Within r2SCAN, a F_O-As_Ge pair in rutile GeO2 (P4_2/mnm) (most stable geometry for each charge state) (remark: not checked against measurements) is found to have a defect relaxation volume for q = 0 of 10.9 Å^3, a biaxial strain coefficient of the formation energy, (001) plane, tensile strain positive, charge state q = 0 of -180 meV/% and a strain derivative of the defect formation energy under uniaxial tension along [100], charge state 0 of -48 meV/%.
Within transition-state theory on r2SCAN+rVV10, pinacolborane adsorbed on OH-terminated amorphous Al2O3 (7.2 OH nm⁻²) (in-plane cell area 1.11 nm², pressure of the gas 10 Pa) (remark: not checked against measurements; includes a surface proton's move; one patch of a glass that a learned potential made; the slab has a lower form) is found to have a common logarithm of the fraction of sites occupied by the intact molecule at equilibrium at 250 °C, disregarding reactions of -2.3.
Within HSE06+D3(BJ), H_i near the a-HfO2/1L-WSe2 interface (6.7 Å from interface 2 in a-HfO2, bonded to 1 O for q = +1 and to 2 Hf for q = -1) (remark: one site in one model) is found to have a spin-only total magnetic moment of the supercell, charge state +1 of 0.00 μB, a nearest-neighbour distance of the H atom (H–O), q = +1 of 0.986 angstrom and an IAO partial charge on H (charge state +1) of 0.36 e.
wurtzite Al0.67Sc0.33N with Y on 12.5% of the cation sites (stress-free, one quasi-random Al26Sc16Y6N48 cell, uniform polarization reversal through the layered hexagonal structure) was studied in r2SCAN (remark: not checked against measurements), where its barrier height for polarization switching equals 101.9 meV per formula unit and its energy of the switched state relative to the initial state, with the dopant sites unchanged equals 8.3 meV per formula unit.
Within HSE06 (partly with r2SCAN force constants) + T-matrix and Boltzmann transport, Sc on In's site in zinc-blende InP (F-43m) (neutral, 1e20 defects/cm³) (remark: the same calculation in r2SCAN missed its lab check) is found to have a lattice contribution to thermal conductivity at 300 K including boundary scattering with Lb = 20 nm of 4.05 W/m-K, a lattice contribution to thermal conductivity at 300 K including boundary scattering with Lb = 100 nm of 9.12 W/m-K and a lattice contribution to thermal conductivity at 300 K including boundary scattering with Lb = 1000 nm of 18.2 W/m-K.
ZrBi (Cmcm) (r2SCAN-relaxed structure, a < b < c) was studied in PBEsol, where its a-axis ρ₀λ figure of merit in the constant-mean-free-path approximation equals 31.2 ×10⁻¹⁶ Ω m², its ρλ along the b axis at constant λ equals 37.0 ×10⁻¹⁶ Ω m², its ρλ along the c axis at constant λ equals 24.8 ×10⁻¹⁶ Ω m² and its ratio λ/⟨σ⟩ of mean free path to direction-averaged conductivity (constant λ) equals 30.2 ×10⁻¹⁶ Ω m².
gaseous WH2Cl⁻ (quintet, anion of: chlorodihydridotungsten) was studied in r2SCAN-D4//ωB97X-D3(BJ), where its triplet energy relative to the quintet (without ZPE) equals 0.53 eV.
Within HSE06, Ti_Ga in ZB GaAs (most stable geometry for each charge state) is found to have a (0/-) defect level above the top of the valence band of 1.15 eV, a ∂(ε(0/-1) − E_VBM)/∂P of 12 meV/GPa and a pressure dependence of the (0/-1) level depth below EC, d(EC − ET)/dP of 105 meV/GPa. Experiment gives GaAs (F-43m) a defect level above the valence band of 1.29 eV (for Ti, acceptor (-/0), substitutional on cation site).
Within ωB97M-V/C-PCM//B3LYP-D4, the aqueous-phase oxidation of In(OH)2(H2O)-AsH2 (a cluster representing InAs) at the In-As bond by the HO2⁻ ion (3 additional explicit water molecules, 1 M etchant, stepwise oxidation, alternative to the lowest pathway found) (remark: this method missed its lab check; probably too high, as this functional overestimates saddles with a long O-O bond; the metal has fewer neighbors than in many solids, so may react far more easily than its film; the metal may hold too few waters; ωB97M-V's barriers on metals are below measured ones) is found to have a Gibbs free energy of activation ΔG‡ at 25 °C for the greatest climb from the reactants or any previously reached minimum of 124.0 kJ/mol.
Within r2SCAN, fluorine interstitial (F_i) in a-In-Ga-Zn-O with In:Ga:Zn = 1:3:6 (averaged across sites, EF at the CBM, relative to half the F2 energy) (remark: a learned potential made the glass; not checked against measurements) is found to have an E^f (q = -1) of -3.43 eV.
the bond scission of adsorbed COOH that gives COH* and O* on cobalt (0001) was studied in optB88-vdW//rev-vdW-DF2 (remark: the same calculation in rev-vdW-DF2 missed its lab check), where its activation energy from the adsorbed reactant equals 0.91 eV.
Within CCSD(T)//ωB97X-D3(BJ), dissociative electron ionisation of an isolated OsOF molecule giving neutral OsF, O⁺ and 2 outgoing electrons (remark: not checked against measurements; some of this molecule's thresholds have a large triples correction; includes a large, rough spin-orbit shift) is found to have a 0 K thermochemical threshold energy of 19.56 eV.
LuNiBC (P4/nmm) (r2SCAN structure) was studied in r2SCAN + spin-orbit coupling + Boltzmann transport with a constant mean free path (remark: not checked against measurements), where its transverse orbital magnetoresistance Δρ/ρ at Bλ = 100 T nm (averaged over three axes) equals 0.59 %, its transverse orbital magnetoresistance Δρ/ρ at Bλ = 1000 T nm (averaged over three axes) equals 19 %, its longitudinal orbital MR (three-axis average, field × mean free path = 100 T nm) equals 0.16 % and its longitudinal orbital MR (three-axis average, field × mean free path = 1000 T nm) equals 3.4 %.
Within r2SCAN-D4/SMD//B3LYP-D4, the attack of two HF molecules in water that cleaves the Si–O bond of Si(OH)2F-OSi(OH)3 (a molecular model of SiO2) (3 extra explicit H2O, [preassociated etchant] = 1 M, associative mechanism) (remark: this method missed its lab check; the change with temperature is unreliable) is found to have a log₁₀(k_TST/s⁻¹) per bond (80 °C, [preassociated etchant] = 1 M) of 6.5.
Within r2SCAN on r2SCAN+rVV10 geometries, intact adsorbed EtI on hydroxylated m-HfO2(-111) with terminal and bridging OH coverages of 2.3 and 2.3 nm⁻² (at a coverage of 0.76/nm²) is found to have an adsorbate-induced vacuum level shift relative to the adsorbate-free surface of -0.39 eV.
Mn on Ga's site next to interstitial H in wurtzite GaN (P63mc) (charge +1, Cs symmetry, atom: the defect's H, with 1 N and 1 Mn as neighbours) was studied in r2SCAN, where its angle at the hydrogen atom between its bonds to N and Mn equals 171 deg, its d(H···N) to the closest acceptor that N–H points towards equals 2.54 angstrom, its R(N···N) to the nearest acceptor faced by the N–H group equals 3.39 angstrom and its θ(N-H...N) to the closest acceptor in front of the N-H bond equals 141 deg.
the gas-phase reaction Ru(C6H6) + Si(NH2)4 → RuH(NHSi(NH2)3)(C6H6) (second reactant: a molecular model of an amino group; surface modeled: silicon nitride) was studied in ωB97M-V//ωB97X-D3(BJ) (ωB97X-V for some structures) (remark: not checked against measurements; another of the model's groups binds in the highest saddle, which may lie too low), where its activation enthalpy at 298 K relative to the separated reactants on the triplet surface equals 16.7 kJ/mol.
Interstitial H next to interstitial O in zinc-blende SiGe (F-43m) (an ordered alloy, charge +1, C1 symmetry, local vibrational mode: the 3rd highest of 5 found about its light atoms) was studied in HSE06 at r2SCAN's lattice (remark: further local modes may be missing), where its harmonic vibrational frequency (64-site supercell, single k-point) equals 756 cm-1.
the reaction dmap* → CH3N(CH3)CH2C(CH3)O* + H* on Cu(111) (dmap: 1-dimethylamino-2-propoxide) was studied in RPBE//rev-vdW-DF2, where its activation energy from the adsorbed reactant equals 1.10 eV.
a neutral N atom interacting with a neutral Zn atom in vacuum (lowest potential curve found, separated-atom asymptote set to zero) was studied in scalar-relativistic r2SCAN (remark: not checked against measurements), where its interaction energy at a separation of 1.5 Å equals 1.449 eV, its interaction energy at a separation of 1.6 Å equals 0.646 eV, its interaction energy at a separation of 1.8 Å equals -0.302 eV and its interaction energy at a separation of 2 Å equals -0.482 eV.
Within LC-ωPBE-D3(BJ)/SMD//B3LYP-D4 with no outer waters, [HfCl3(H2O)5]⁺(aq) + Cl⁻(aq) ⇌ [HfCl4(H2O)2](aq) + 3 H2O (remark: the same calculation in ωB97M-V/SMD missed its lab check; the method's mean absolute error on like measurements is 8.8 log units) is found to have a log K for binding at 25 °C of 13.9.
gaseous AsCl2(OEt) (name: dichloro(ethoxy)arsine) was studied in CCSD(T)//ωB97X-D3(BJ) (remark: not checked against measurements), where its vertical ionization energy equals 10.60 eV, its electron affinity E(optimized neutral) − E(optimized anion) equals 1.28 eV and its vertical electron detachment energy of the anion equals 3.30 eV.
Within detailed balance with unit sticking on rev-vdW-DF2, Co(tmeda)Cl2 adsorbed on Al/Co-terminated CoAl(110) (tmeda: tetramethylethylenediamine) (remark: this method missed its lab check on binding energies; some starts fell apart, so it may be short-lived) is found to have a log10 of the thermal desorption rate constant k_des in s⁻¹ at 200 °C of -2.2, a log10 of the thermal desorption rate constant k_des in s⁻¹ at 300 °C of 1.4 and a log10 of the thermal desorption rate constant k_des in s⁻¹ at 400 °C of 4.0.
Within ωB97M-V//ωB97X-D3(BJ), the gas-phase reaction SiCl3(CH2CH2CH3) + Si(OH)(OSiH3)3 → SiCl2(OH)(CH2CH2CH3) + SiCl(OSiH3)3 (second reactant: a molecular model of a lone silanol; surface modeled: silica) is found to have an Eckart transmission coefficient for the highest-energy transition state at 100 °C of 1, an Eckart transmission coefficient for the highest-energy transition state at 200 °C of 1, an Eckart transmission coefficient for the highest-energy transition state at 300 °C of 1 and an Eckart transmission coefficient for the highest-energy transition state at 400 °C of 1.
the dissociation step H2(a) → 2 H(a) over Ru(0001) with a Cp ligand density of 1.3 nm⁻² (simulation cell of 1.59 nm² in the surface plane) was studied in harmonic transition-state theory on optB88-vdW//rev-vdW-DF2 (remark: the same calculation in rev-vdW-DF2 missed its lab check on clean surfaces' barriers), where its lg(k_rev/s⁻¹) at 300 °C, site-normalised, unit coverages equals 7.4 and its log10 of the reactive sticking probability at 300 °C, assuming no blocking by the layer equals 0.0.
Within harmonic transition-state theory on r2SCAN+rVV10//rev-vdW-DF2, decomposition of adsorbed CH3NCH2 to adsorbed CH3N and adsorbed CH2 on Ni/Si-terminated NiSi(111) (remark: the same calculation in rev-vdW-DF2 missed its lab check on barriers) is found to have a lg(k_fwd/s⁻¹) at 200 °C of 2.4, a lg(k_fwd/s⁻¹) at 300 °C of 4.5, a lg(k_fwd/s⁻¹) at 400 °C of 6.0, a lg(k_rev/s⁻¹) at 300 °C, site-normalised, unit coverages of 0.2 and a log10 of the reaction probability per incident gas molecule at 300 °C of 0.0.
Within rev-vdW-DF2//r2SCAN+rVV10, the etch step (*O)2Si(OH)2 + H2O(g) → (*O)Si(OH)3 + *OH (H2O breaking the Si-O back bond, with a neighbouring group of the surface as the proton's relay) on α-quartz SiO2(0001) with a silanol number of 9.7 OH/nm² (all geminal) (periodic slab with a lateral area of 1.44 nm²) (remark: r2SCAN+rVV10 missed its lab check on barriers; a higher saddle may lie on the way) is found to have an E_act (adsorbed reactants → TS) of 1.92 eV, an E(TS) − E(separated reactants) of 1.40 eV and a ΔE‡_rev of 0.45 eV.
Al–N hydrolysis (cluster: Al(OH)2(H2O)-NHAl(OH)2(H2O), model for: AlN, reagent and solvent: water) (hydrolysis in pure H₂O, 3 explicit waters in addition to the reactants) was studied in PBE0-D3(BJ)/SMD//B3LYP-D4 (remark: this method missed its lab check; includes the metal's uptake of water; the metal may hold too few waters; forms with a further bridge, which can be much lower, were left out), where its Gibbs free energy of association of the separated reactants into the reactant complex at 25 °C equals -11.1 kJ/mol, its free energy change from the separate reactants to the Al-N bond-breaking transition state at 25 °C equals 46.2 kJ/mol and its ΔGPC relative to isolated reactants (T = 25 °C) equals -54.9 kJ/mol.
C at a vacancy trap on the Ir sublattice of IrSi (Pnma) (C adjacent to 3 Si and 1 Ir) was studied in r2SCAN (remark: rough, from a coarse k-mesh), where its relaxation volume equals 1.0 Å^3.
Within PBEsol on rescaled r2SCAN geometries, a freestanding (110) thin film (t = 0.62 nm) of CoSi (P2_13) ([001] transport at 300 K, slab of 12 atomic layers with two silicon-terminated surfaces, each cleaved 0.58 Å above the subsurface Co/Si layer) (remark: not checked against measurements; functionals differ widely on its moments) is found to have a ballistic conductance per width G/W at -0.2 eV relative to the Fermi level of 2.16 G₀/nm, a ballistic conductance per width G/W at -0.1 eV relative to the Fermi level of 3.41 G₀/nm, a ballistic conductance per width G/W at +0.1 eV relative to the Fermi level of 3.32 G₀/nm and a ballistic conductance per width G/W at +0.2 eV relative to the Fermi level of 3.40 G₀/nm.
Within DD-r2SCAN, Sc on La's site in hexagonal La2O3 (P-3m1) (in its lowest form at each charge) (remark: not checked against measurements) is found to have a defect relaxation volume for q = 0 of -5.6 Å^3, a biaxial strain coefficient of the formation energy, (001) plane, tensile strain positive, charge state q = 0 of 133 meV/% and a strain derivative of the defect formation energy under uniaxial tension along [100], charge state 0 of 26 meV/%.
Within r2SCAN molecular dynamics, a struck Si lattice atom in Si3N4 (β-Si3N4 lattice, 182 atoms, T = 0 K, one run, 35.7 eV primary knock-on atom with 4 bonds to N, launched along [0.23 0.03 -0.26 1] at 60° to the vector to a bonded neighbour, aimed to miss the N atom 3.4 Å ahead by 1.2 Å) is found to have a potential energy increase ΔU with respect to the ideal lattice after 38.14 fs of 26.58 eV, a potential energy increase ΔU with respect to the ideal lattice after 55.08 fs of 27.49 eV, a potential energy increase ΔU with respect to the ideal lattice after 83.48 fs of 26.45 eV, a potential energy increase ΔU with respect to the ideal lattice after 124.28 fs of 25.46 eV, a potential energy increase ΔU with respect to the ideal lattice after 186.68 fs of 22.24 eV and a potential energy increase ΔU with respect to the ideal lattice after 275.79 fs of 21.59 eV.